compound; symmetry; functional; magnetic moment per atom [μB/atom]
zinc vanadium oxide (ZnVO₃); #63; DFT-LDA; 0.20